Compound  Symmetry  System  Functional  Remark  Result
GdLiAl3  I4mm  on the lattice of GdCuAl3  PBEsol  -  near-Fermi-level density of states (DOS, window half-width ≈ 0.2 eV) 0.289 states/eV per atom; spin polarization P close to the Fermi level -20.69 %; maximum site-projected spin moment 6.844 μ_B
ordered Sn1.5Ge0.5C  I-4m2  -2% [110] uniaxial strain  r2SCAN  -  near-Fermi-level density of states (DOS, window half-width ≈ 0.2 eV) 0.081 states/eV per atom
InTe-II  -  at a pressure of 2 GPa  PBEsol  -  near-Fermi-level density of states (DOS, window half-width ≈ 0.2 eV) 0.427 states/eV per atom
NaLiSc2Te4  P4/mmm  -  PBE  doubtful  near-Fermi-level density of states (DOS, window half-width ≈ 0.2 eV) 0.150 states/eV per atom